First-principles data

When Ir substituting for V in tetragonal scheelite BiVO4 (space group I41/a) (1 in 4) is calculated with r2SCAN+D3(BJ), the computed maximum bandgap in the neighbourhood of the Fermi energy is 0.413 eV and the computed E_gap (HOMO-LUMO) is 0.413 eV.
We ran HSE06 on In4Ga2P3As3 (space group P-4m2) and found that its computed maximum bandgap in the neighbourhood of the Fermi energy is 1.059 eV and its computed E_gap (HOMO-LUMO) is 1.059 eV.